DFT results

compound	symmetry	method	result
NbV2Al	Fm-3m	DFT-r2SCAN	n-type DOS effective mass 2.7 m0; effective density of states for electrons at T = 300 K 1.1e+20 cm^-3; splitting between the lowest CB and the next like-spin CB 0.72 eV; hole effective mass mp* 1.2 m0; mh* (DOS) 11 m0; NV (300 K) 8.9e+20 cm^-3
tetragonal LaBi2O4Cl	P4/mmm	DFT-r2SCAN	n-type DOS effective mass 0.33 m0; effective density of states for electrons at T = 300 K 4.7e+18 cm^-3; gap to the next-higher conduction band 2.20 eV; hole effective mass mp* 1.2 m0; mh* (DOS) 2.2 m0; NV (300 K) 8e+19 cm^-3
tetragonal Cs2HgBr2F2	I4/mmm	r2SCAN+rVV10	n-type DOS effective mass 0.54 m0; effective density of states for electrons at T = 300 K 1e+19 cm^-3; gap to the next-higher conduction band 3.62 eV; hole effective mass mp* 2.5 m0; mh* (DOS) 3.9 m0; NV (300 K) 2e+20 cm^-3
tetragonal AgCu2NbSe4	P-42m	r2SCAN+rVV10	n-type DOS effective mass 1.1 m0; effective density of states for electrons at T = 300 K 3e+19 cm^-3; gap to the next-higher conduction band 0.61 eV; hole effective mass mp* 0.78 m0; mh* (DOS) 1.4 m0; NV (300 K) 4.2e+19 cm^-3
monoclinic Na3BiPu2Te6	C2/m	r2SCAN+rVV10	n-type DOS effective mass 16 m0; effective density of states for electrons at T = 300 K 1.5e+21 cm^-3; splitting between the lowest CB and the next like-spin CB 0.00 eV; hole effective mass mp* 2.6 m0; mh* (DOS) 2.6 m0; NV (300 K) 1.1e+20 cm^-3
rhombohedral BaGe(SO4)2	R-3m	DFT-r2SCAN	n-type DOS effective mass 6.6 m0; effective density of states for electrons at T = 300 K 4.2e+20 cm^-3; gap to the next-higher conduction band 0.85 eV; hole effective mass mp* 1.8 m0; mh* (DOS) 6.3 m0; NV (300 K) 4e+20 cm^-3
triclinic La4Ti3O12	P-1	DFT-r2SCAN	n-type DOS effective mass 2.0 m0; effective density of states for electrons at T = 300 K 6.9e+19 cm^-3; gap to the next-higher conduction band 0.58 eV; hole effective mass mp* 3.8 m0; mh* (DOS) 6.2 m0; NV (300 K) 3.9e+20 cm^-3
monoclinic Na6Sn2Se7	C2/c	r2SCAN+rVV10	n-type DOS effective mass 0.31 m0; effective density of states for electrons at T = 300 K 4.3e+18 cm^-3; gap to the next-higher conduction band 0.45 eV; hole effective mass mp* 1.6 m0; mh* (DOS) 2.6 m0; NV (300 K) 1e+20 cm^-3